Within r2SCAN+rVV10, the reaction SiH3CH3(g) → SiH3* + CH3* (dissociative adsorption) at the two atoms of the upper terrace's last dimer (bare Si and bare Si) on Si(001)-(2×1) with SB steps having rebonded edges and H passivation away from the reaction site (4.73 nm² cell) (remark: a bare dimer is flat rather than buckled in some state) is found to have a TS distance between the two Si atoms that become bonded of 2.47 Å, a transition-state interatomic distance of the C–Si bond made in the reaction of 2.66 Å, a TS bond length of the Si–C bond that is cleaved of 1.96 Å and a lower bound on the imaginary frequency of the transition state of 150 cm⁻¹.